DFT results

Crystal; Space group; Theory; Result; observed
MgCo2Ge; Fm-3m; r²SCAN; "density 7.32 g/cm3; energy relative to the most stable decomposition products 126 meV atom⁻¹; cohesive energy of the solid 3.78 eV atom⁻¹; density of states at the Fermi level 0.21 per eV per atom"; -
MgP2; Pna21; r²SCAN; "density 2.07 g/cm3; energy relative to the most stable decomposition products 63 meV atom⁻¹; cohesive energy of the solid 3.31 eV atom⁻¹"; -
Sr(NO3)2; Pa-3; PBEsol; "density 3.02 g/cm3; energy relative to the most stable decomposition products -331 meV atom⁻¹"; density = 2.986 g/cm³ (cubic, directly measured density)
Ba7Bi3; I4/mmm; r²SCAN+rVV10; "density 6.00 g/cm3; energy relative to the most stable decomposition products 75 meV atom⁻¹; cohesive energy of the solid 3.17 eV atom⁻¹; density of states at the Fermi level 0.64 per eV per atom"; -
Zr2SiAsSeS; P-4m2; r²SCAN; "density 5.96 g/cm3; cohesive energy of the solid 5.32 eV atom⁻¹; density of states at the Fermi level 0.285 per eV per atom"; -
C15 ZrCo2; Fd-3m; r²SCAN; "density 8.29 g/cm3; energy relative to the most stable decomposition products 34 meV atom⁻¹; cohesive energy of the solid 5.26 eV atom⁻¹; density of states at the Fermi level 0.63 per eV per atom"; density = 8.46 g/cm³
Mg3Al2As4; P-3m1; r²SCAN+rVV10; "density 3.53 g/cm3; energy relative to the most stable decomposition products 187 meV atom⁻¹; cohesive energy of the solid 3.31 eV atom⁻¹"; -
Sc2GeO5; C2/c; r²SCAN; "density 3.97 g/cm3; energy relative to the most stable decomposition products -7 meV atom⁻¹; cohesive energy of the solid 6.39 eV atom⁻¹"; -
Al3RuO6; P2; r²SCAN; "density 5.12 g/cm3; cohesive energy of the solid 6.09 eV atom⁻¹"; -
Nb3Se7; P6_3/m; vdW-DF-cx; "density 6.46 g/cm3; energy relative to the most stable decomposition products 110 meV atom⁻¹; density of states at the Fermi level 0.58 per eV per atom"; -
Ta2ReP; I-42m; r²SCAN+rVV10; "density 15.87 g/cm3; energy relative to the most stable decomposition products 266 meV atom⁻¹; cohesive energy of the solid 7.57 eV atom⁻¹; density of states at the Fermi level 0.48 per eV per atom"; -
AuBi4Te2; R3m; r²SCAN+D4; "density 9.86 g/cm3; density of states at the Fermi level 0.479 per eV per atom"; -
Na2GaAlO4; I-4; r²SCAN; "density 3.44 g/cm3; energy relative to the most stable decomposition products 13 meV atom⁻¹; cohesive energy of the solid 4.92 eV atom⁻¹"; -
AgTaS2; P6_3mc; r²SCAN+rVV10; "density 8.22 g/cm3; energy relative to the most stable decomposition products 48 meV atom⁻¹; cohesive energy of the solid 5.29 eV atom⁻¹; density of states at the Fermi level 0.07 per eV per atom"; -
La2Al2B9; I4/mmm; PBEsol; "density 4.56 g/cm3; energy relative to the most stable decomposition products 32 meV atom⁻¹; density of states at the Fermi level 0.20 per eV per atom"; -
LiSc3Zn4; Im-3m; r²SCAN; "density 4.69 g/cm3; energy relative to the most stable decomposition products 15 meV atom⁻¹; cohesive energy of the solid 2.79 eV atom⁻¹; density of states at the Fermi level 0.36 per eV per atom"; -
K2Sc9Te12; P-31m; r²SCAN+rVV10; "density 4.86 g/cm3; energy relative to the most stable decomposition products 21 meV atom⁻¹; cohesive energy of the solid 4.46 eV atom⁻¹; density of states at the Fermi level 0.25 per eV per atom"; -
BiPO4; P21/m; r²SCAN+D4; density 6.30 g/cm3; density = 6.323 g/cm³
PdCu3Sb2; P-4m2; r²SCAN; "density 8.95 g/cm3; cohesive energy of the solid 3.57 eV atom⁻¹; density of states at the Fermi level 0.318 per eV per atom"; -
Ti4Os5Ge; C2/m; r²SCAN; "density 13.99 g/cm3; energy relative to the most stable decomposition products -3 meV atom⁻¹; cohesive energy of the solid 6.99 eV atom⁻¹; density of states at the Fermi level 0.05 per eV per atom"; -
V5Si6As4; Cmm2; r²SCAN; "density 5.68 g/cm3; energy relative to the most stable decomposition products 42 meV atom⁻¹; cohesive energy of the solid 4.61 eV atom⁻¹; density of states at the Fermi level 0.34 per eV per atom"; -
Cs18Ti4O17; P2_1/c; r²SCAN; "density 4.69 g/cm3; energy relative to the most stable decomposition products 11 meV atom⁻¹; cohesive energy of the solid 4.15 eV atom⁻¹"; -
Ba3Cu(PF6)8; Amm2; HSE06+D3; "density 2.96 g/cm3; energy relative to the most stable decomposition products 41 meV atom⁻¹"; -
LiCu3ZnSi2S7; Cc; r²SCAN; "density 3.57 g/cm3; energy relative to the most stable decomposition products 25 meV atom⁻¹; cohesive energy of the solid 3.94 eV atom⁻¹"; -